monoclinic Cl1 O3 Pu1 Ti1 (C2/m)
functional: r2SCAN+U
average QTAIM atomic volume of Pu: 18.9 Å³
average QTAIM atomic volume of Ti: 7.0 Å³
average QTAIM atomic volume of O: 13.9 Å³
average QTAIM atomic volume of Cl: 27.9 Å³

Pb2OI2 (C2/m)
functional: r2SCAN+rVV10
average QTAIM atomic volume of Pb: 27.3 Å³
average QTAIM atomic volume of O: 17.4 Å³
average QTAIM atomic volume of I: 48.3 Å³

C12H8O2S (P21)
functional: r2SCAN+rVV10
average QTAIM atomic volume of C: 10.5 Å³
average QTAIM atomic volume of H: 6.2 Å³
average QTAIM atomic volume of O: 16.9 Å³
average QTAIM atomic volume of S: 26.2 Å³

tetragonal Ag1 Ir3 Y4 (P4/mmm)
functional: r2SCAN
average QTAIM atomic volume of Y: 14.4 Å³
average QTAIM atomic volume of Ir: 28.2 Å³
average QTAIM atomic volume of Ag: 23.8 Å³

orthorhombic Cu7 La1 Ni5 (Imm2)
functional: r2SCAN
average QTAIM atomic volume of La: 18.9 Å³
average QTAIM atomic volume of Ni: 12.1 Å³
average QTAIM atomic volume of Cu: 12.3 Å³

triclinic C₁₀H₁₀Br₂Cl₄CoN₂ (P1̄)
functional: r2SCAN+rVV10
average QTAIM atomic volume of N: 13.7 Å³
average QTAIM atomic volume of H: 5.2 Å³
average QTAIM atomic volume of Co: 12.9 Å³
average QTAIM atomic volume of C: 10.5 Å³
average QTAIM atomic volume of Br: 35.7 Å³
average QTAIM atomic volume of Cl: 33.2 Å³

rhombohedral Ag2 Br6 Cs2 Mg1 (R3̄m)
functional: r2SCAN+rVV10
average QTAIM atomic volume of Cs: 40.5 Å³
average QTAIM atomic volume of Ag: 22.8 Å³
average QTAIM atomic volume of Mg: 5.9 Å³
average QTAIM atomic volume of Br: 38.5 Å³

hexagonal Cu2 P2 Ti1 (P6₃/mmc)
functional: r2SCAN
average QTAIM atomic volume of Ti: 10.3 Å³
average QTAIM atomic volume of Cu: 12.0 Å³
average QTAIM atomic volume of P: 18.7 Å³

rhombohedral F6 W1 Zn1 (R3̄)
functional: r2SCAN+U
average QTAIM atomic volume of Zn: 8.4 Å³
average QTAIM atomic volume of W: 11.2 Å³
average QTAIM atomic volume of F: 14.3 Å³

hexagonal Au1 Ba1 Si1 (P6̄m2)
functional: r2SCAN
average QTAIM atomic volume of Ba: 27.6 Å³
average QTAIM atomic volume of Au: 30.4 Å³
average QTAIM atomic volume of Si: 23.6 Å³

P4O6S4 (I-4c2)
functional: r2SCAN+rVV10
average QTAIM atomic volume of P: 5.1 Å³
average QTAIM atomic volume of O: 15.3 Å³
average QTAIM atomic volume of S: 37.4 Å³

Sc2MgZn3 (P-3m1)
functional: r2SCAN
average QTAIM atomic volume of Sc: 12.3 Å³
average QTAIM atomic volume of Mg: 6.3 Å³
average QTAIM atomic volume of Zn: 25.4 Å³

trigonal Ba10 Ca1 Sr6 (P3̄1m)
functional: r2SCAN
average QTAIM atomic volume of Ba: 59.3 Å³
average QTAIM atomic volume of Sr: 65.9 Å³
average QTAIM atomic volume of Ca: 83.8 Å³

tetragonal K1 La2 O5 Pt1 (P4/mbm)
functional: r2SCAN
average QTAIM atomic volume of K: 18.5 Å³
average QTAIM atomic volume of La: 17.8 Å³
average QTAIM atomic volume of Pt: 19.6 Å³
average QTAIM atomic volume of O: 13.7 Å³

trigonal Ac3 Li1 O9 Ti2 (P3̄m1)
functional: r2SCAN
average QTAIM atomic volume of Li: 2.7 Å³
average QTAIM atomic volume of Ac: 20.1 Å³
average QTAIM atomic volume of Ti: 6.5 Å³
average QTAIM atomic volume of O: 12.4 Å³

tetragonal B1 Hf1 Rh1 Ru2 (P4/mmm)
functional: r2SCAN
average QTAIM atomic volume of Hf: 12.7 Å³
average QTAIM atomic volume of Ru: 16.5 Å³
average QTAIM atomic volume of Rh: 16.5 Å³
average QTAIM atomic volume of B: 6.1 Å³